Computed values

## SrCr10O15 (Cmce)
r²SCAN+U results
E<sub>form</sub>: -2.33 eV/atom

## orthorhombic MgScCrS<sub>4</sub> (Imma, orthorhombic)
hybrid DFT (HSE06) results
calculated electronic band gap: 2.52 eV